First-principles data

rev-vdW-DF2 run on clean Ru(0001) single-crystal surface, ordered monolayer of the carboxylic acid C13H26O2 (R-COOH → RCOO* + ½ H2, R = dodecyl), areal density 3.97 nm⁻², 1-molecule supercell (remark: this kind of calculation missed its lab check; such tilts were far too large) finished: tilt of the tails from the surface normal = 46 degrees